Computed values

SevenNet-l3i5 (machine-learned potential) gives Al8PtHgGd2Ge4 (space group C2/m) a ΔE_f of -0.46 eV per atom.

DFT-LDA gives LaTa2Ge2 (space group I4/mmm) an electronic density of states near the Fermi level (within about 0.2 eV) of 0.343 states/eV per atom.

GGA-PBEsol predicts that Pd2ZrMg (space group I-4m2) has a ΔE_f of -0.64 eV per atom.

GGA-PBEsol gives In2Ag5 (space group Cccm) (remark: without LO-TO splitting) an ω_max(Γ) of 172 cm^-1.

GGA-PBEsol gives Pt3SSe3Te2 (space group Cm) (under biaxial strain of +1% in the (001) plane) a cell volume per atom of 21.1 Å³/atom.

SevenNet-l3i5 (machine-learned potential) predicts that Sc2ZnO (space group R-3m) (remark: doubtful: it relaxed to a cell whose proportions differ from the given one's by over 8%) has a lowest q = 0 optical phonon frequency ν_opt (minus sign if imaginary) of 113.8 cm^-1.

HSE gives CuPd6Nb (space group Amm2) (under biaxial strain of +3% in the (010) plane) a cell volume per atom of 15.4 Å³/atom.

HSE predicts that GaPdZr (space group P6_3/mmc) has a lowest q = 0 optical phonon frequency ν_opt (minus sign if imaginary) of 86.01 cm^-1.

HSE06+D3 predicts that WCl6 (space group R-3) (under an applied pressure of 6 GPa) has a calculated direct band gap of 2.240 eV and a hole eff. mass (directional harmonic avg.) of 0.658 m_0.

r²SCAN gives Ru2InYO7 (space group Imma) (remark: not the ground state) a cell volume per atom of 11.6 Å³/atom.

BEEF-vdW gives Ta12Os3Ir (space group I4/mmm) (remark: doubtful: it includes the strain energy of another functional's geometry) a ΔE_f of -0.28 eV per atom.

HSE predicts that Mo4W4Nb3Ta3 (space group Amm2) (Amm2 ordering, 67% unlike pairs) has a calculated electronic band gap of 0.00 eV.

PBEsol+DMFT gives Ga2Al2Co3Mn (space group P4/mmm) (P4/mmm ordering, 17% unlike pairs) a maximum PM-phase persistent d-shell moment of 2.301 Bohr magnetons and a largest unscreened (instantaneous) d-shell local moment of 2.820 Bohr magnetons.

B3LYP predicts that MnLa2ZnO6 (space group R-3) has a net magnetic moment μ of 0.30 μB/atom.

GGA-PBEsol predicts that KH2PO3S (space group Cm) (under biaxial strain of +3% in the (001) plane) has an effective mass of electrons of 0.45 m_0.

As measured, unstrained MoC (NaCl type, Fm-3m) has a band gap of 0 eV (a metal, no gap). HSE gives WC-type MoC (under biaxial strain of +0.75% in the (0001) plane) a calculated electronic band gap of 0.00 eV.

GGA-PBEsol gives GaCuMg4 (space group I422) (under an applied pressure of 6 GPa) a reflectivity R(λ = 589 nm) of 80.72 %, a refractive index n (λ = 589 nm) of 1.628, a k at 589 nm of 5.183, a refractive index n (λ = 193 nm) of 0.339 and a k at 193 nm of 1.689.

GW (G0W0@r2SCAN) predicts that CdGa4Sb4Se (space group R3m) (+0.8% biaxial strain in the (0001) plane) has a calculated direct band gap of 0.926 eV.

GFN1-xTB (tight binding) predicts that TaW7 (space group Cmmm) has an incompressibility of 327 GPa.

DFT-LDA predicts that Sn2VTiS8 (space group P-3m1) has an electronic density of states near the Fermi level (within about 0.4 eV) of 0.338 states/eV per atom, a spin polarization near E_F of 53.04 % and a largest on-site spin moment of 1.077 Bohr magnetons.

r2SCAN+D3(BJ) predicts that C6H2Br4 (space group P2_1/c) has a cell volume per atom of 18.1 Å³/atom.

PET-OMAD-S (machine-learned potential) gives Ga4In3AlP6Sb2 (space group Pm) a cell volume per atom of 24.1 Å³/atom.

TASK predicts that AlGa4B3As8 (space group Pmm2) has an effective mass of electrons of 0.23 m_0.

r2SCAN+D3(BJ) gives Pb2Cd2SSe2Te (space group Amm2) a calculated direct band gap of 1.233 eV.

r²SCAN predicts that HfIn2MgO6 (space group R-3) (-0.5% [1-100] uniaxial strain) has a cell volume per atom of 12.3 Å³/atom.

r²SCAN predicts that Hf2Co3Ni4 (space group C2/m) (-2.4% biaxial strain in the (010) plane) has a longest Ni bond length in the first coordination shell of 2.802 Å and a (010) out-of-plane strain of 2.216 %.

GGA-PBEsol gives NiCo2Ti3Si3 (space group Cm) (under biaxial strain of +1.5% in the (001) plane, other dimensions fixed) a calculated electronic band gap of 0.00 eV.

GGA-PBEsol predicts that TiTa (space group P4/nmm) (under biaxial strain of +1.5% in the (100) plane) has an electronic density of states near the Fermi level (within about 0.2 eV) of 1.821 states/eV per atom, a mean Fermi velocity ⟨v_F⟩ of 3.300 10⁵ m/s, an energy relative to the unstrained structure of 4.224 meV/atom and a direction-averaged in-plane stress σ_ip (positive for tension) of 2.537 GPa.

HLE16 gives pyrochlore Sn2Bi2O7 (under biaxial strain of +2% in the (110) plane, other dimensions fixed) (remark: doubtful) a hole eff. mass (directional harmonic avg.) of 4.907 m_0.

r²SCAN predicts that RuO2 (space group P42/mnm) (+1.5% shear strain between [110] and [001]) has an average nearest-neighbor distance ⟨d_NN⟩ of 1.936 Å, a shortest bond length from O to its first coordination sphere of 1.936 Å and a longest O bond length in the first coordination shell of 1.992 Å.

GGA-PBEsol predicts that InPd6Gd2 (space group P-3m1) has a lattice parameter a of 5.662 Å, a unit-cell edge length c of 6.003 Å, a density ρ of 10.64 g/cm^3, an average nearest-neighbor distance ⟨d_NN⟩ of 2.671 Å, a shortest bond length from Gd to its first coordination sphere of 2.942 Å and a longest Gd bond length in the first coordination shell of 3.464 Å.

As measured, PuSb (Fm-3m) has an ordered moment of 0.75 μB (NaCl type, for Pu, ferromagnetic phase). PBEsol+SOC gives PuSb (space group Fm-3m) an electronic density of states near the Fermi level (within about 0.2 eV) of 3.463 states/eV per atom, a largest on-site spin moment of 4.618 Bohr magnetons and a maximum absolute local orbital moment of 2.995 Bohr magnetons.